First-principles data

## alpha-Ti3AlC2, single-crystalline, (10-11) top surface, I ∥ [-12-10], specularity parameter p = 0 at all surfaces
r²SCAN + a Boltzmann size-effect model results
remark: not checked against measurements; its bulk resistivity comes from a calculation that missed its lab check
electrical resistivity as a 5 nm thin film at 295 K: 30.0 uOhm cm
electrical resistivity as a 10 nm thin film at 295 K: 21.2 uOhm cm
electrical resistivity as a 20 nm thin film at 295 K: 16.4 uOhm cm

## SrAg5 (P6/mmm, No. 191), grain-boundary-free, perfectly rough surfaces (p = 0), orientationally averaged
PBEsol + a Boltzmann size-effect model results
remark: not checked against measurements; its bulk resistivity comes from a calculation that missed its lab check
electrical resistivity as a 5 nm thin film at 295 K: 19.1 uOhm cm
electrical resistivity as a 10 nm thin film at 295 K: 13.5 uOhm cm
electrical resistivity as a 20 nm thin film at 295 K: 10.4 uOhm cm
electrical resistivity as a 50 nm thin film at 295 K: 8.43 uOhm cm

## CaRh2Ge2 (I4/mmm, No. 139), (110) single crystal, in-plane transport perpendicular to [1-10], fully diffuse surface scattering (p = 0)
r²SCAN + a Boltzmann size-effect model results
remark: not checked against measurements; its bulk resistivity comes from a calculation that missed its lab check
electrical resistivity as a 5 nm thin film at 295 K: 20.1 uOhm cm
electrical resistivity as a 10 nm thin film at 295 K: 14.7 uOhm cm
electrical resistivity as a 20 nm thin film at 295 K: 11.7 uOhm cm

## Os2Al3 (I4/mmm, No. 139), single-crystalline, (111) top surface, I ∥ [1-10], specularity parameter p = 0 at all surfaces
r²SCAN + a Boltzmann size-effect model results
remark: not checked against measurements; its bulk resistivity comes from a calculation that missed its lab check
electrical resistivity as a 5 nm thin film at 295 K: 26.0 uOhm cm
electrical resistivity as a 10 nm thin film at 295 K: 18.5 uOhm cm
electrical resistivity as a 20 nm thin film at 295 K: 14.3 uOhm cm

## rock-salt YS (Fm-3m), (001) top surface, current along [110], single crystal with fully diffuse surfaces
r²SCAN + a Boltzmann size-effect model results
remark: not checked against measurements; its bulk resistivity comes from a calculation that missed its lab check
electrical resistivity as a 5 nm thin film at 295 K: 30.6 uOhm cm
electrical resistivity as a 10 nm thin film at 295 K: 27.0 uOhm cm
electrical resistivity as a 20 nm thin film at 295 K: 25.2 uOhm cm

## fluorite-type PtIn2, (110) single crystal, in-plane transport perpendicular to [1-10], fully diffuse surface scattering (p = 0)
r²SCAN + a Boltzmann size-effect model results
remark: not checked against measurements; its bulk resistivity comes from a calculation that missed its lab check
electrical resistivity as a 5 nm thin film at 295 K: 12.4 uOhm cm
electrical resistivity as a 10 nm thin film at 295 K: 9.49 uOhm cm
electrical resistivity as a 20 nm thin film at 295 K: 7.75 uOhm cm

## Ca2MgPd2 (Immm, No. 71), grain-boundary-free, perfectly rough surfaces (p = 0), orientationally averaged
r²SCAN + a Boltzmann size-effect model results
remark: not checked against measurements; its bulk resistivity comes from a calculation that missed its lab check
electrical resistivity as a 5 nm thin film at 295 K: 20.9 uOhm cm
electrical resistivity as a 10 nm thin film at 295 K: 14.5 uOhm cm
electrical resistivity as a 20 nm thin film at 295 K: 11.0 uOhm cm
electrical resistivity as a 50 nm thin film at 295 K: 8.67 uOhm cm

## hexagonal close-packed Pb, (10-11) single crystal, in-plane transport perpendicular to [-12-10], fully diffuse surface scattering (p = 0)
r²SCAN + a Boltzmann size-effect model results
remark: the phonons aren't converged; the lattice has imaginary phonons at 295 K in one or more functionals
electrical resistivity as a 5 nm thin film at 295 K: 35.8 uOhm cm
electrical resistivity as a 10 nm thin film at 295 K: 30.3 uOhm cm
electrical resistivity as a 20 nm thin film at 295 K: 27.7 uOhm cm

## Ni3Si (Pm-3m, No. 221), single-crystalline, (111) top surface, I ∥ [10-1], specularity parameter p = 0 at all surfaces
r²SCAN + a Boltzmann size-effect model results
remark: not checked against measurements; its bulk resistivity comes from a calculation that missed its lab check
electrical resistivity as a 5 nm thin film at 295 K: 63.6 uOhm cm
electrical resistivity as a 10 nm thin film at 295 K: 49.8 uOhm cm
electrical resistivity as a 20 nm thin film at 295 K: 42.4 uOhm cm

## CrB-type NbB (Cmcm), (111) top surface, current along [10-1], single crystal with fully diffuse surfaces
r²SCAN + a Boltzmann size-effect model results
remark: not checked against measurements; its bulk resistivity comes from a calculation that missed its lab check
electrical resistivity as a 5 nm thin film at 295 K: 22.9 uOhm cm
electrical resistivity as a 10 nm thin film at 295 K: 17.0 uOhm cm
electrical resistivity as a 20 nm thin film at 295 K: 13.7 uOhm cm

## Li2AgIn (F-43m, No. 216), single-crystalline, (111) top surface, I ∥ [10-1], specularity parameter p = 0 at all surfaces
r²SCAN + a Boltzmann size-effect model results
remark: not checked against measurements; its bulk resistivity comes from a calculation that missed its lab check
electrical resistivity as a 5 nm thin film at 295 K: 17.7 uOhm cm
electrical resistivity as a 10 nm thin film at 295 K: 12.8 uOhm cm
electrical resistivity as a 20 nm thin film at 295 K: 10.2 uOhm cm

## V2AlC MAX phase (P63/mmc), (0001) top surface, current along [11-20], single crystal with fully diffuse surfaces
r²SCAN + a Boltzmann size-effect model results
remark: not checked against measurements; its bulk resistivity comes from a calculation that missed its lab check
electrical resistivity as a 5 nm thin film at 295 K: 17.9 uOhm cm
electrical resistivity as a 10 nm thin film at 295 K: 15.8 uOhm cm
electrical resistivity as a 20 nm thin film at 295 K: 14.8 uOhm cm